DFT results

Crystal	Space group	Case	Theory	Remark	Result
antiferrodistortive strontium titanium trioxide	-	Pd replacing Ti, charge -1, spin 1/2, about C1 symmetry, nucleus: Ti with 6 O at 1.80 to 2.06 Å, 3.91 Å from the atom with the most spin	HSE	not checked against measurements; some of the distortion may be the host's own	quadrupole coupling eQVzz/h of ⁴⁷Ti -26.5 MHz; field-gradient asymmetry η 0.14
alpha-aluminum(III) oxide	R3̄c, No. 167	Co in an interstitial position, defect conc. 1E20/cm3, q = +1, 2 unpaired e⁻, directional avg., excl. free-carrier scattering	r2SCAN + T-matrix and Boltzmann transport	this method missed its lab check on dopants that give free carriers; the defect's scattering is probably a little low; leaves out scattering by the defect's spin or reorientation	lattice thermal conductivity at 300 K (with only the defect's force-constant change, as if it had no mass) 32.6 W/(m K)
the reaction CH3CH2I* → CH3CHI* + H* on Ir(111) precovered with 1.9 (EtCp) per nm²	-	1.61 nm² cell	r2SCAN+rVV10//rev-vdW-DF2	the same calculation in rev-vdW-DF2 missed its lab check on clean surfaces' barriers; a reactant or product has no intact minimum	activation barrier from the adsorbed reactant 0.93 eV
adsorbate-free Re(0001) surface	-	ordered monolayer of the carboxylic acid C9H18O2 (R-COOH → RCOO* + ½ H2, R = octyl), 3.81 molecules per square nanometre, with 1 in the computational cell	rev-vdW-DF2	this kind of calculation missed its lab check; such changes were mostly too negative	change in work function on coating -1.66 eV
clean monoclinic HfO₂(001) slab	-	intact adsorbed RuO4, 0.95 nm⁻² coverage	r2SCAN on r2SCAN+rVV10 geometries	the surface is metastable, as it has a lower form; a bond of the surface opens	shift of the vacuum level by the adsorbate (relative to the adsorbate-free surface) 0.14 eV
ruthenia (RuO₂)	P4₂/mnm, No. 136	V_Ru–N complex	r2SCAN+rVV10 on rescaled r2SCAN geometries	not checked against measurements; run without spin, though r2SCAN would give the crystal moments	log10 of the vacancies per host atom needed to trap half of the N (100 °C) -37.1; log10 of the vacancies per host atom needed to trap half of the N (400 °C) -20.4; log10 of the vacancies per host atom needed to trap half of the N (800 °C) -12.7
HfAl₃	I4/mmm, No. 139	free-standing [110] nanowire (d = 0.56 nm), D0_22, 8-atom repeat unit (Al₆Hf₂)	RPBE on rescaled r2SCAN geometries	partly reconstructed from the ideal cut; functionals differ widely on its moments	largest atomic magnetic moment 0.26 μB; lowest atomic magnetic moment (negative if opposed to the largest) 0.00 μB; net sum of the atomic magnetic moments (per 8-atom cell) 0.60 μB
an O vacancy in amorphous Ga-Zn oxide (Ga:Zn = 1:1)	-	mean over 13 sites with 2 Ga + 1 Zn around the O site	HSE	a learned potential made the glass; not checked against measurements; the RPA puts such levels lower in energy	transition level below conduction band (+2/0) 0.34 eV
hydroxylated α-cristobalite SiO₂(101) (single silanols, 4.9 OH/nm²)	-	band of the Ru-C stretch of CH2 bonded to C and Ru (mixed with the skeletal bend at C bonded to three C and Ru; 2 modes per cell) at the reacting site after the step O-H* + Ru(EtCp)(dmpd) → O-Ru(dmpd)* + EtCpH (dmpd = 2,4-dimethylpentadienyl), simulation cell of 1.6 nm²	GGA-PBEsol	such values missed their lab check in r2SCAN+rVV10; the product may have lower forms	harmonic wavenumber (intensity-weighted mean) 488 cm-1
the first transition state in the aqueous cleavage of the Al-N bond of Al(OH)F(H2O)-NHAl(OH)2(H2O) (a cluster model of AlN) by H3PO4	-	3 further explicit waters, etchant at 1 mol/L, a path on which the metal first binds the new group; at this point: Al-O forms	ωB97M-V/SMD//B3LYP-D4	-	Al-N Wiberg bond order (bond to the leaving group) 0.47; intrinsic atomic orbital charge on the central Al 1.52 e; intrinsic atomic orbital charge on the leaving N -1.04 e; Al-O Wiberg bond order (forming bond) 0.15
Mo(110)/a-SiO₂/Mo(110) stack with 1.8 extra O atoms per nm²	-	O atom (bonded to 1 Si at 1.57 Å and 1 Mg at 1.84 Å with an angle of 123°; bonded to the added Mg; 4.6 Å into the amorphous SiO2 from the electrode's outer plane) at Mg on Si's site (3.2 Å into the amorphous SiO2 from the electrode's outer plane) in a stack	r²SCAN	one small model of the interface; the stack has a lower, rebuilt form; includes a wider rearrangement of the stack	Bader charge of O (ground state) -1.66 e; gain of electrons on the atom with a core hole (in the bands within about 1 eV of the Fermi level) 0.00
Fe atom dissolved interstitially in amorphous Al₂O₃	-	+2 charge state, average over supercells	r²SCAN	a learned potential made the glass	Bader charge of Fe (at the start of migration) 1.39 e; net spin moment (at the start of migration) 4 μB; distance from Fe to its nearest atom (at the start of migration) 1.91 Å; strain energy of the glass (at the start of migration) 2.50 eV